DFT results

Fe7V6 (R-3m, No. 166), isolated Nb solute atom by DFT (r2SCAN) → heat of solution of Nb -0.22 eV, heat of solution of Nb at saturation -0.15 eV, change of volume by one atom of Nb 3.6 Å³
V6C5 (P3112), dilute Nb solute by DFT (r2SCAN) → heat of solution of Nb -0.86 eV, heat of solution of Nb at saturation 0.42 eV, change of volume by one atom of Nb 4.5 Å³
CsCl-type ruthenium monosilicide (Pm-3m, No. 221), isolated Nb solute atom by DFT (r2SCAN) → heat of solution of Nb -0.39 eV, heat of solution of Nb at saturation 0.62 eV, change of volume by one atom of Nb 7.9 Å³
CSiTi2 MAX phase, isolated Nb solute atom by DFT (r2SCAN) → heat of solution of Nb -1.09 eV, heat of solution of Nb at saturation 0.22 eV, change of volume by one atom of Nb 2.0 Å³
CN7Ti8 (Fm-3m, No. 225), isolated Nb solute atom by DFT (r2SCAN) → heat of solution of Nb -0.74 eV, heat of solution of Nb at saturation 0.54 eV, change of volume by one atom of Nb 2.8 Å³
Hf5N4 (R-3m, No. 166), isolated Nb solute atom by DFT (r2SCAN) → heat of solution of Nb 0.12 eV, heat of solution of Nb at saturation 0.12 eV, change of volume by one atom of Nb -2.2 Å³
N4ScZr5 (C2/m, No. 12), isolated Nb solute atom by DFT (r2SCAN) → heat of solution of Nb 0.52 eV, heat of solution of Nb at saturation 0.52 eV, change of volume by one atom of Nb -4.3 Å³
GaN2Ti3 (P63/mmc, No. 194), isolated Nb solute atom by DFT (r2SCAN) → heat of solution of Nb -0.25 eV, heat of solution of Nb at saturation 0.47 eV, change of volume by one atom of Nb 1.2 Å³